Computed values

In4GaAs3Sb2 (space group R3m) | SOGGA | mean atomic volume: 29.3 Å3/atom
Sc7InN8 (space group P4/mmm) | PET-OMAD-S (machine-learned potential) | mean atomic volume: 11.3 Å3/atom
In2AlAs3 (space group P3m1) | LDA | mean atomic volume: 25.5 Å3/atom
TaVB4 (space group P6/mmm) | PBEsol | mean atomic volume: 8.4 Å3/atom